Simulation summary

compound; symmetry; functional; formation energy [eV per atom]
Li4Ti3V3Sb2O16; P1, #1; r2SCAN+U; -2.52
C28H24N6; P-1; r2SCAN+rVV10; -0.01
C18H20CuN6O8; P-1, #2; r2SCAN+rVV10; -0.36
Eu2Os3B5; C2; r²SCAN; -0.47
BaSrMgAs2; Cmc21, #36; r2SCAN+rVV10; -1.25
Ba3SrPa2O9; C2, #5; r²SCAN; -3.51
Tl2Cu3FeTe4; C222, #21; r2SCAN+rVV10; -0.18
La4Al5Br2; Cmmm, #65; r²SCAN; -1.00
VPd9Sb2; P4/mmm; r²SCAN; -0.33
Tl3NpF7; Cm, #8; r2SCAN+U; -2.87
K2TcBr4Cl2; C2/m, #12; r2SCAN+rVV10; -1.42
Sc2TiNi4Ge4; Immm; r²SCAN; -0.68
Ba2In5As5; Pnma, #62; r2SCAN+rVV10; -0.74
CuGaSn; F-43m, #216; r²SCAN; 0.00
FrTaB2O6; Pmn21, #31; r²SCAN; -2.77
Ba3B2N4; Immm, #71; r²SCAN; -1.20